Simulation summary

FeIBr5 in #15; r2SCAN+U+rVV10; mean Bader effective charge QB of Fe: 1.38 e; mean Bader effective charge QB of I: 0.54 e; mean Bader effective charge QB of Br: -0.38 e
MoCoAs in Pnma; r²SCAN; mean Bader effective charge QB of Mo: 0.71 e; mean Bader effective charge QB of Co: -0.05 e; mean Bader effective charge QB of As: -0.66 e
KNp2Cl8 in #2; r2SCAN+U; mean Bader effective charge QB of K: 0.89 e; mean Bader effective charge QB of Np: 2.29 e; mean Bader effective charge QB of Cl: -0.68 e
ScMoB3 in #63; r²SCAN; mean Bader effective charge QB of Sc: 1.57 e; mean Bader effective charge QB of Mo: 0.72 e; mean Bader effective charge QB of B: -0.76 e
RaOs2F12 in #2; r2SCAN+rVV10; mean Bader effective charge QB of Ra: 1.82 e; mean Bader effective charge QB of Os: 2.75 e; mean Bader effective charge QB of F: -0.61 e
HfTaSi in #139; r²SCAN; mean Bader effective charge QB of Hf: 1.41 e; mean Bader effective charge QB of Ta: 0.37 e; mean Bader effective charge QB of Si: -1.78 e
Zr5Ga2Sn2 in Cmce; r²SCAN; mean Bader effective charge QB of Zr: 1.25 e; mean Bader effective charge QB of Ga: -1.60 e; mean Bader effective charge QB of Sn: -1.51 e
HfAuB in Cmcm; r²SCAN; mean Bader effective charge QB of Hf: 1.74 e; mean Bader effective charge QB of Au: -0.75 e; mean Bader effective charge QB of B: -0.99 e
Cu2AgZn2 in #127; r²SCAN; mean Bader effective charge QB of Cu: -0.18 e; mean Bader effective charge QB of Ag: -0.08 e; mean Bader effective charge QB of Zn: 0.22 e
TlOBr in #59; r2SCAN+rVV10; mean Bader effective charge QB of Tl: 1.47 e; mean Bader effective charge QB of Br: -0.40 e; mean Bader effective charge QB of O: -1.07 e
Ba5Pt2In in #71; r²SCAN; mean Bader effective charge QB of Ba: 1.02 e; mean Bader effective charge QB of Pt: -1.72 e; mean Bader effective charge QB of In: -1.64 e
YSeS in #14; r²SCAN; mean Bader effective charge QB of Y: 2.01 e; mean Bader effective charge QB of Se: -0.64 e; mean Bader effective charge QB of S: -1.37 e
La2Fe14C in #136; r²SCAN; mean Bader effective charge QB of La: 1.28 e; mean Bader effective charge QB of Fe: -0.08 e; mean Bader effective charge QB of C: -1.41 e
YMgBi2 in P4/nmm; r2SCAN+rVV10; mean Bader effective charge QB of Y: 1.54 e; mean Bader effective charge QB of Mg: 1.47 e; mean Bader effective charge QB of Bi: -1.50 e
Fr4H2S in #122; r2SCAN+rVV10; mean Bader effective charge QB of Fr: 0.75 e; mean Bader effective charge QB of H: -0.76 e; mean Bader effective charge QB of S: -1.47 e
Ba3PaO6 in #148; r²SCAN; mean Bader effective charge QB of Ba: 1.57 e; mean Bader effective charge QB of Pa: 2.90 e; mean Bader effective charge QB of O: -1.27 e
VFeCo2 in #166; r²SCAN; mean Bader effective charge QB of V: 1.03 e; mean Bader effective charge QB of Fe: -0.17 e; mean Bader effective charge QB of Co: -0.43 e
Hg3Te2Cl2 in #199; r2SCAN+rVV10; mean Bader effective charge QB of Hg: 0.40 e; mean Bader effective charge QB of Te: 0.08 e; mean Bader effective charge QB of Cl: -0.68 e
SrNi4Zn8 in #139; r²SCAN; mean Bader effective charge QB of Sr: 1.31 e; mean Bader effective charge QB of Ni: -0.40 e; mean Bader effective charge QB of Zn: 0.04 e
CaBi2O3(TeO3) in #146; r²SCAN; mean Bader effective charge QB of Ca: 1.61 e; mean Bader effective charge QB of Bi: 1.90 e; mean Bader effective charge QB of Te: 2.34 e; mean Bader effective charge QB of O: -1.29 e
Lu2Te3 in #70; r2SCAN+rVV10; mean Bader effective charge QB of Lu: 1.80 e; mean Bader effective charge QB of Te: -1.20 e
Li4NH in I41/a; r²SCAN; mean Bader effective charge QB of Li: 0.85 e; mean Bader effective charge QB of N: -2.47 e; mean Bader effective charge QB of H: -0.93 e
Pd2AuBi2 in #71; r²SCAN; mean Bader effective charge QB of Pd: -0.32 e; mean Bader effective charge QB of Au: -0.41 e; mean Bader effective charge QB of Bi: 0.53 e
Ba4FeTi2O10 in #64; r2SCAN+U; mean Bader effective charge QB of Ba: 1.60 e; mean Bader effective charge QB of Fe: 1.75 e; mean Bader effective charge QB of Ti: 2.31 e; mean Bader effective charge QB of O: -1.28 e